Computed values

* tetragonal InAl$_{3}$P$_{2}$As$_{2}$ [P-4m2, No. 115], neutral As on the Al site (next to 2 As and 2 P), 32-atom cell, from the pure elements: LDA (remark: doubtful: it includes the strain energy of another functional's geometry) formation energy 2.42 eV
* BaSnNb2O8 [P-1], neutral O vacancy (site 2 of 3), 36-atom cell, from the pure elements: GGA-PBEsol formation energy 5.63 eV
* Sr3HfNb2O9 [P4/mmm], neutral O vacancy (site 2 of 4), 30-atom cell, from the pure elements: r²SCAN (remark: doubtful) formation energy 6.75 eV
* tetragonal BaGaAlS$_{4}$ [P4/nbm, No. 125], neutral native Ga interstitial, 28-atom cell, from the pure elements: r2SCAN+D3(BJ) formation energy 2.05 eV
* tetragonal BaAg$_{2}$BSe$_{4}$ [I-42m, No. 121], neutral B vacancy, 32-atom cell, from the pure elements: r²SCAN formation energy 2.62 eV
* monoclinic NaBaScSi$_{2}$O$_{7}$ [P2$_{1}$/m, No. 11], neutral O vacancy (site 2 of 5), 24-atom cell, from the pure elements: r2SCAN+rVV10 formation energy 6.29 eV
* monoclinic InGa$_{7}$P$_{7}$As [Cm, No. 8], neutral Ga on the P site (site 1 of 4), 32-atom cell, from the pure elements: HSE06 (remark: doubtful: it includes the strain energy of another functional's geometry) formation energy 3.17 eV
* cubic PtZn$_{3}$ [Pm-3m, No. 221], neutral Pt vacancy, 32-atom cell, Zn-rich: GGA-PBEsol formation energy 0.28 eV
* orthorhombic Ag$_{6}$InSb [Pmm2, No. 25], neutral Ag on the In site, 32-atom cell, from the pure elements: GGA-PBEsol formation energy 0.32 eV
* rhombohedral K$_{2}$MgC$_{2}$O$_{6}$ [R-3m, No. 166], neutral interstitial H, 33-atom cell, from the pure elements: HSE06 (remark: doubtful: it includes the strain energy of another functional's geometry) formation energy 2.86 eV
* trigonal PdNi$_{3}$Au$_{3}$In$_{3}$ [P3m1, No. 156], neutral Au vacancy (next to 3 Au, 3 In and 5 Ni), 30-atom cell, from the pure elements: MS-B86bl (remark: doubtful: it includes the strain energy of another functional's geometry) formation energy 1.78 eV
* cubic PdBiTe [P2$_{1}$3, No. 198], neutral interstitial H, 24-atom cell, from the pure elements: GGA-PBEsol formation energy 0.45 eV
* monoclinic Cd$_{2}$HgTe$_{3}$ [C2, No. 5], neutral native Cd interstitial, 24-atom cell, from the pure elements: r²SCAN formation energy 0.87 eV
* tetragonal TiMo$_{5}$Al$_{2}$ [P-4m2, No. 115], neutral Al on the Ti site, 32-atom cell, from the pure elements: GGA-PBEsol formation energy 1.05 eV
* tetragonal Rh$_{4}$PdAl$_{5}$ [P4/mmm, No. 123], neutral Pd vacancy, 40-atom cell, from the pure elements: rev-vdW-DF2 (remark: doubtful: it includes the strain energy of another functional's geometry) formation energy 1.58 eV
* monoclinic Ti$_{4}$RuNi$_{3}$Si$_{4}$ [Pm, No. 6], neutral Ru on the Ti site (site 1 of 4), 24-atom cell, from the pure elements: GGA-PBEsol formation energy 0.87 eV
* tetragonal CdSnS$_{2}$ [P4/mmm, No. 123], neutral Sn vacancy, 32-atom cell, from the pure elements: r2SCAN+D3(BJ) formation energy 0.27 eV
* tetragonal ScFe$_{2}$Pt$_{9}$ [P4/mmm, No. 123], neutral Pt vacancy (site 1 of 4), 24-atom cell, from the pure elements: r²SCAN (remark: not the ground state) formation energy 1.99 eV
* tetragonal MgZn$_{4}$Se$_{5}$ [I-4, No. 82], neutral native Se interstitial, 30-atom cell, from the pure elements: r²SCAN formation energy 2.01 eV
* hexagonal W$_{2}$Se$_{3}$Te [P-6m2, No. 187], neutral Te on the Se site (site 1 of 3), 36-atom cell, from the pure elements: rVV10 formation energy 0.76 eV
* tetragonal Ag$_{3}$Al$_{5}$ [P4mm, No. 99], neutral Ag vacancy (site 3 of 3), 32-atom cell, Al-rich: PET-OMAD-S (machine-learned potential) formation energy 0.69 eV
* Sn2Si5 [C2/m], neutral Sn vacancy (next to 3 Si and 1 Sn), 42-atom cell, Sn-rich: LDA (remark: doubtful) formation energy 2.89 eV
* orthorhombic Sr$_{7}$Pd$_{2}$Ag$_{2}$ [Imm2, No. 44], neutral Sr vacancy (next to 3 Ag and 2 Pd), 33-atom cell, from the pure elements: HSE06 (remark: doubtful: it includes the strain energy of another functional's geometry) formation energy 1.08 eV
* rhombohedral Ta$_{2}$Mn$_{3}$Ge [R-3m, No. 166], neutral Mn vacancy, 24-atom cell, from the pure elements: GGA-PBEsol formation energy 2.54 eV